Calculated properties

Calculations on the reaction O-H* + Mo(NMe2)4 → O-Mo(NMe2)3* + HNMe2 (Mo(NMe2)4 = tetrakis(dimethylamido)molybdenum) on amorphous HfO2 with 6.7 OH per nm² (1.19 nm² cell, gas at 10 Pa) with transition-state theory on r2SCAN+rVV10 (remark: this method missed its lab check on sticking probabilities; a spin crossing wasn't calculated; a structure isn't fully relaxed; its electronic state is in doubt; one patch of a glass that a learned potential made; the path was followed in a higher electronic state) yield a log10 of the net rate per site in s⁻¹, ignoring competing reactions (150 °C) of 4.2, a log10 of the net rate per site in s⁻¹, ignoring competing reactions (250 °C) of 4.1, a log10 of the net rate per site in s⁻¹, ignoring competing reactions (350 °C) of 3.9 and a log10 of the net rate per site in s⁻¹, ignoring competing reactions (450 °C) of 2.9.
Calculations on the reaction Co(CO)3(NO) → Co(CO)3* + NO* at a full inhibitor layer of aniline (bound by aniline → C6H6N* + ½ H2; 5.4 per nm²) on clean copper (111) surface (at a gas pressure of 10 Pa, in a 1.48 nm² simulation cell) with transition-state theory on r2SCAN+rVV10 (remark: not checked against measurements; a structure isn't fully relaxed; a surface atom is drawn up, over an unknown barrier; from a constrained structure, not a true saddle; the final products' energy is unknown; with estimated vibrations) yield a log10 of the net rate per site in s⁻¹, ignoring competing reactions (150 °C) of -64.8, a log10 of the net rate per site in s⁻¹, ignoring competing reactions (250 °C) of -52.5 and a log10 of the net rate per site in s⁻¹, ignoring competing reactions (350 °C) of -44.1.
Calculations on the reaction Ru(cymene)(chd) → Ru(chd)* + cymene* (Ru(cymene)(chd) = (1,3-cyclohexadiene)(p-cymene)ruthenium) at a full inhibitor layer of aniline (bound by aniline → C6H6N* + ½ H2; 4.5 per nm²), less one molecule per cell, on TiN (100), bare (at a gas pressure of 10 Pa, in a 1.78 nm² simulation cell) with transition-state theory on rev-vdW-DF2//r2SCAN+rVV10 (remark: not checked against measurements; from a constrained structure, not a true saddle; its electronic state is in doubt; the final products' energy is unknown; the inhibitors move aside, over an unknown barrier; with estimated vibrations) yield a log10 of the net rate per site in s⁻¹, ignoring competing reactions (150 °C) of -59.8, a log10 of the net rate per site in s⁻¹, ignoring competing reactions (250 °C) of -48.8 and a log10 of the net rate per site in s⁻¹, ignoring competing reactions (350 °C) of -41.4.
With transition-state theory on r2SCAN+rVV10, we obtain for the reaction C5H14NSi* → CH2* + C4H12NSi* at a full inhibitor layer of (dimethylamino)trimethylsilane (bound by SiMe3(NMe2) → SiC5H14N* + ½ H2; 2.0 per nm²) on clean tungsten (110) surface (1.48 nm² surface unit cell) (remark: this method missed its lab check on layers' densities and losses; faster ways of decomposing weren't searched; the product can fall back, so it assumes a further step that takes 1 s; the products may lie far above their lowest places; with estimated vibrations) a log10 of the net rate per site in s⁻¹, ignoring competing reactions (150 °C) of 3.1, a log10 of the net rate per site in s⁻¹, ignoring competing reactions (250 °C) of 2.3, a log10 of the net rate per site in s⁻¹, ignoring competing reactions (350 °C) of 1.8 and a log10 of the net rate per site in s⁻¹, ignoring competing reactions (450 °C) of 1.4.
With transition-state theory on optB88-vdW//r2SCAN+rVV10, we obtain for the reaction Ru(EtCp)2 → C14H17Ru* + H* (by C-H scission; Ru(EtCp)2 = bis(ethylcyclopentadienyl)ruthenium) at a full inhibitor layer of aniline (bound by aniline → C6H6N* + ½ H2; 3.3 per nm²), less one molecule per cell, on bare Ru(10-10) (0.92 nm² cell, gas at 10 Pa) (remark: not checked against measurements; assumes that the H is carried off; crowded by its periodic images; its electronic state is in doubt; r2SCAN+rVV10's magnetism here may be an artefact; with estimated vibrations) a log10 of the net rate per site in s⁻¹, ignoring competing reactions (150 °C) of 4.2, a log10 of the net rate per site in s⁻¹, ignoring competing reactions (250 °C) of 4.1 and a log10 of the net rate per site in s⁻¹, ignoring competing reactions (350 °C) of 4.1.
Calculations on the reaction O-[C5H10F3Si]* + MoCl5 → O-MoCl4* + [C5H10F3Si]Cl at a full inhibitor layer of (dimethylamino)dimethyl(3,3,3-trifluoropropyl)silane (bound by SiMe2(C2H4CF3)(NMe2) + H* → SiC5H10F3* + C2H7N; 2.1 per nm²) on amorphous SiO2 film surface with an areal OH density of 4.1/nm² (at a gas pressure of 10 Pa, in a 1.45 nm² simulation cell) with transition-state theory on optB88-vdW//r2SCAN+rVV10 (remark: not checked against measurements; one patch of a glass that a learned potential made; the slab has a lower form; with estimated vibrations) yield a log10 of the net rate per site in s⁻¹, ignoring competing reactions (250 °C) of -15.7, a log10 of the net rate per site in s⁻¹, ignoring competing reactions (400 °C) of -12.3 and a log10 of the net rate per site in s⁻¹, ignoring competing reactions (550 °C) of -10.1.